{"formula": "Sc2CoPdC", "sg": "P4/mmm, No. 123", "xc": "r2SCAN + spin-orbit coupling", "orbital moment of Co for a-axis magnetisation [μ_B]": 0.042}
{"formula": "TiFePtGa", "sg": "F-43m, No. 216", "xc": "r2SCAN + spin-orbit coupling", "mL(Fe) with spins along the c direction [μ_B]": 0.025, "orbital moment of Fe for a-axis magnetisation [μ_B]": 0.028, "orbital moment of Pt for a-axis magnetisation [μ_B]": 0.008}
{"formula": "Fe2Zn3", "sg": "I4/mmm", "xc": "r2SCAN + spin-orbit coupling", "mL(Fe) with spins along the c direction [μ_B]": 0.051, "orbital moment of Fe for a-axis magnetisation [μ_B]": 0.060}
{"formula": "FeRhPt3", "sg": "Cmcm", "xc": "r2SCAN + spin-orbit coupling", "Fe orbital moment for magnetization along the b axis [μ_B]": 0.072, "Rh orbital moment for magnetization along the b axis [μ_B]": 0.058, "orbital moment of Fe for a-axis magnetisation [μ_B]": 0.074, "orbital moment of Rh for a-axis magnetisation [μ_B]": 0.030}
{"formula": "RhPt5", "sg": "Cmmm, No. 65", "xc": "r2SCAN + spin-orbit coupling", "Rh orbital moment for magnetization along the b axis [μ_B]": 0.013, "orbital moment of Rh for a-axis magnetisation [μ_B]": 0.026}
{"formula": "LiMnSb", "sg": "P4/nmm, No. 129", "xc": "r2SCAN + spin-orbit coupling", "mL(Mn) with spins along the c direction [μ_B]": 0.030, "orbital moment of Mn for a-axis magnetisation [μ_B]": 0.024}
{"formula": "CrNi9Zn2", "sg": "P4/mmm, No. 123", "xc": "r2SCAN + spin-orbit coupling", "mL(Cr) with spins along the c direction [μ_B]": 0.010, "orbital moment of Cr for a-axis magnetisation [μ_B]": 0.002}
{"formula": "Co2Ni3Pt4", "sg": "C2/m", "xc": "r2SCAN + spin-orbit coupling", "Co orbital moment for magnetization along [201] [μ_B]": 0.051, "orbital contribution to the Co magnetic moment with spins oriented along [0.10 0 1] [μ_B]": 0.087}
{"formula": "TiFeIr6", "sg": "P4/mmm, No. 123", "xc": "r2SCAN + spin-orbit coupling", "orbital moment of Fe for a-axis magnetisation [μ_B]": 0.088}
{"formula": "Fe5Al", "sg": "Cmmm", "xc": "r2SCAN + spin-orbit coupling", "orbital moment of Al for a-axis magnetisation [μ_B]": -0.002, "Al orbital moment for magnetization along the b axis [μ_B]": -0.002}
{"formula": "ordered BaFe2As0.5P1.5", "sg": "Amm2, No. 38", "xc": "r2SCAN + spin-orbit coupling", "mL(Fe) with spins along the c direction [μ_B]": 0.056, "orbital moment of Fe for a-axis magnetisation [μ_B]": 0.057}
{"formula": "MnRuPdSn", "sg": "I-4m2, No. 119", "xc": "r2SCAN + spin-orbit coupling", "mL(Mn) with spins along the c direction [μ_B]": 0.023, "mL(Sn) with spins along the c direction [μ_B]": 0.002, "orbital moment of Mn for a-axis magnetisation [μ_B]": 0.021, "orbital moment of Sn for a-axis magnetisation [μ_B]": 0.001}
{"formula": "Cr2Ni3Rh4", "sg": "C2/m, No. 12", "xc": "r2SCAN + spin-orbit coupling", "orbital contribution to the Cr magnetic moment with spins oriented along [0.19 0 1] [μ_B]": 0.011, "Cr orbital moment for magnetization along the b axis [μ_B]": 0.009}
{"formula": "TaCoIrPt", "sg": "Pmmm, No. 47", "xc": "r2SCAN + spin-orbit coupling", "mL(Ta) with spins along the c direction [μ_B]": 0.009, "mL(Co) with spins along the c direction [μ_B]": 0.042}
{"formula": "Fe2Pd8Sb", "sg": "C2/m, No. 12", "xc": "r2SCAN + spin-orbit coupling", "Fe orbital moment for magnetization along the b axis [μ_B]": 0.054, "orbital contribution to the Fe magnetic moment with spins oriented along [−0.01 0 1] [μ_B]": 0.054}
{"formula": "TaNi8", "sg": "I4/mmm, No. 139", "xc": "r2SCAN + spin-orbit coupling", "mL(Ta) with spins along the c direction [μ_B]": -0.005}